{"compound": "rhombohedral BaPbF₆ (barium hexafluoroplumbate)", "space_group": "R3̄", "system": "F self-interstitial", "method": "r²SCAN with HSE06 band edges", "zero-phonon line for electron capture in charge state 0 [eV]": 2.82, "relaxation energy E_rel (electron capture, initial charge 0) [eV]": 2.37}
{"compound": "rhombohedral Cr1 H6 O6 Rb3", "space_group": "R3̄c", "system": "(011̄2)-oriented surface, terminated by a half layer of Rb, with H beneath", "method": "r²SCAN+U", "position of filled surface states above the valence band edge [eV]": 0.15, "mean tensile surface stress (τ_11 + τ_22)/2 [N/m]": 0.1}
{"compound": "Cu3POSe3", "space_group": "Cm", "system": "Cu vacancy, site 4b at 0.17 0.28 0.59", "method": "r²SCAN with HSE06 band edges", "acceptor ionization energy (0/1−) [eV]": 0.06, "acceptor level (0/1−) below E_c [eV]": 1.21}
{"compound": "orthorhombic calcium zirconate", "space_group": "Pnma", "system": "neutral Ca vacancy, Ca-rich growth conditions", "method": "r2SCAN", "defect formation enthalpy ΔH_f [eV]": 9.94}